Computed values

Ba3 Ga1 O1 (No. 221) / DFT (r2SCAN) / largest atomic moment: 0.32 μB / magnetisation: 0.05 T / size of the spin polarisation at Fermi level: 39 % / lead of parallel spins over the best other order: 15 meV per magnetic atom
L12 Pt3Pb (Pm-3m), (221) surface / DFT (r2SCAN) / work function: 4.38 eV
Al2 Be1 Ca1 Gd2 O12 Si2 (No. 142) / an estimate of Ce³⁺'s light (r2SCAN+U ΔSCF and a learned potential's force constants) / estimated Stokes shift of Ce³⁺: 0.34 eV / estimated width of each of Ce³⁺'s two emission bands at 300 K: 256 meV
Mg3SiO (C2/c) / DD-RSH-CAM / calculated band gap: 1.28 eV
Mg3 O6 W1 (No. 148) / r2SCANh / volume: 10.8 Å³/atom
O12 S1 Te3 (No. 2) / DFT (r2SCAN) / shear modulus: 46 GPa / Young's modulus: 103 GPa
Ca7 Cu16 Li1 O32 (No. 1) / r2SCAN+U / density: 4.95 g/cm³ / energy above competing phases: 34 meV/atom / states at Fermi level: 0.26 per eV per atom
Ge2 O6 Sn1 (No. 136) / hybrid DFT (HSE06) / formation energy: -1.66 eV/atom
CuAu-ordered AgInSe2, V(In)[0] defect / r2SCAN+rVV10 / change of the net moment by a vacancy: 1.61 μB
Al1 Cu3 Li1 O6 Sb1 (No. 5) / hybrid DFT (HSE06) / calculated least direct gap: 2.49 eV / calculated band gap with spin-orbit coupling: 2.49 eV
Mo3 Ta2 W4 (No. 107) / DFT (r2SCAN) / volume: 16.2 Å³/atom
NaFe(CO3)(SeO3) (R3) / r2SCAN+U+rVV10 / bulk modulus: 70 GPa
Ti6Sn4W3MoO32 (P1) / r2SCAN+rVV10 / volume: 11.3 Å³/atom
PrAlO3 (I4/mcm) / DFT (r2SCAN) / formation energy: -3.55 eV/atom
Ac3SnC (Pm-3m) / r2SCAN+rVV10 / formation energy: -0.41 eV/atom
In3 Mg2 N4 Na2 Zr8 (No. 156) / DFT (r2SCAN) / density: 5.54 g/cm³ / energy above competing phases: 38 meV/atom / cohesive energy: 5.04 eV/atom / states at Fermi level: 0.43 per eV per atom
Co1 Ni1 Pt4 (No. 156) / DFT (r2SCAN) (remark: the magnetic order is undecided) / net magnetic moment: 0.00 μB/atom
Al1 In3 O6(1 2 1) surface (No. 62) / DFT (r2SCAN) / ionization energy: 6.27 eV
Hf2Tl3BBi2 (P-3m1) / r2SCAN+rVV10 / volume: 25.5 Å³/atom
half-Heusler MnIrSb (F-43m), elements: metals / DFT (r2SCAN) / energy of the cheapest swap of two unlike atoms: 1.56 eV
Cd1 Mg4 Te5 (No. 156) / r2SCAN+rVV10 / volume: 33.7 Å³/atom
Pm2Zr2O7 (P21) / DFT (r2SCAN) / formation energy: -3.77 eV/atom
Nd2O3 (Ia-3) / DFT (r2SCAN) / bulk modulus: 133 GPa; vs observed: Nd2O3 (A-type hexagonal, P-3m1): bulk modulus 135.6 GPa (298 K, EDXRD)
Ba1 O6 Ta2 (No. 193) / r2SCANh / calculated least direct gap: 5.84 eV / density: 7.05 g/cm³ / energy above competing phases: 14 meV/atom; vs observed: Ba1 O6 Ta2 (hexagonal, P6/mmm): density 7.65 g/cm³ (experimental density); Ba1 O6 Ta2 (tetragonal, P4/mbm): band gap 3.8 eV